Simulation summary

When NiCoMoSi₆ (space group Imm2, no. 44) is calculated with PET-OMat-S (machine-learned potential) (remark: without LO-TO splitting), the ω_max(Γ) is 398 cm^-1.